rhombohedral MgHg$_3$Zn$_4$S$_8$ (R3m, No. 160) was studied in PET-OMAD-S (machine-learned potential), where its polycrystalline shear modulus in the Voigt-Reuss-Hill approximation equals 22.91 GPa, its Hill-averaged Young's modulus equals 61.52 GPa, its second-order elastic constant C$_{11}$ equals 97.69 GPa, its second-order elastic constant C$_{12}$ equals 46.20 GPa, its second-order elastic constant C$_{13}$ equals 45.56 GPa and its second-order elastic constant C$_{33}$ equals 119.1 GPa. Within PET-OMat-S (machine-learned potential), trigonal CrHf$_2$CN$_2$(11-20) surface (P3m1, No. 156) (t$_{film}$ = 9.5 Å) is found to have a surface energy per unit area of 2.53 J/m². Within GGA-PBE, hexagonal MnCoGe(11-20) surface (t$_{film}$ = 4.1 Å) is found to have a net magnetic moment μ of 1.46 μB/atom. The (100) surface of Hf2GaSi (Pmn21) (3.7 Å film) was studied in PET-OMat-S (machine-learned potential), where its surface energy per unit area equals 1.87 J/m².